| Formula | System | Method | Remark | +1/-1 transition level above the VBM of bixbyite In2O3 [eV] |
|---|---|---|---|---|
| H_i near the a-Al2O3/bixbyite In2O3(001) interface | 0.4 Å from interface 2 in a-Al2O3, bonded to 1 O for q = +1 and to 1 In for q = -1 | HISS | one site in one model; one charge is only metastable; the same calculation in HSE06 missed its lab check | 4.80 |